formula & space group & case & method & remark & electron affinity [eV] \\
\hline
In$_{2}$PBi & I$\bar{4}$2d & (1 1 0)-oriented surface, 4.5 Å film & r²SCAN & - & 3.46 \\
Pb4SnSSe4 & R3m & (11-20) surface, 4.3 Å film & GGA-PBEsol & - & 3.32 \\
CsK$_{2}$Br$_{3}$ & Immm & (0 1 0)-oriented surface, 3.4 Å film & GGA-PBEsol & - & 1.44 \\
CdClI & - & point defect Br$_{Cl}$ in a sheet, 1 in 12 & GGA-PBEsol & - & 3.52 \\
CsCu$_{5}$Se$_{3}$ & Pmma & (1 0 0)-oriented surface, 5.0 Å film & r²SCAN & - & 3.44 \\
HgBiAs & R3m & (11$\bar{2}$0)-oriented surface, 8.0 Å film & HSE12s+SOC & doubtful: this k-mesh is coarse for a metal & 3.88 \\
ZrO$_{2}$ (zirconia) & - & thin film exposing the (110) face, about 7 Å thick & r²SCAN & - & 1.90 \\
CsAuF$_{6}$ (cesium hexafluoroaurate) & R$\bar{3}$m & (11$\bar{2}$0)-oriented surface, 16.1 Å film & vdW-DF3-opt1 & - & 6.36 \\
Cs$_{2}$TeCl$_{4}$Br$_{2}$ & I4/mmm & (1 0 0)-oriented surface, 11.3 Å film & N12-SX & - & 3.38 \\
BaMgPF & P4/nmm & (1 0 0)-oriented surface, 8.6 Å film & vdW-DF-C09 & - & 1.80 \\
HfTiNi2Si2 & R3m & (11-20) surface, 4.0 Å film & LDA & - & 4.08 \\
TiS$_{2}$I$_{2}$ & C2/m & 2D form, 2 layers & HSE12s & - & 4.69 \\
K$_{2}$PtH$_{4}$ & P4$_{2}$/mnm & (1 0 0)-oriented surface, 13.9 Å film & GGA-PBEsol & - & 1.81 \\
In$_{2}$SeS & P6$_{3}$mc & 2D form, 1 layer & r²SCAN+D3(BJ) & doubtful & 4.38 \\
CsO$_{3}$ (cesium ozonide) & P2$_{1}$/c & (1 0 0)-oriented surface, 11.6 Å film & LDA & - & 3.80 \\
BaSiF$_{6}$ (barium hexafluorosilicate) & R$\bar{3}$m & (11$\bar{2}$0)-oriented surface, 14.4 Å film & rMS-RPBEl & - & 0.97 \\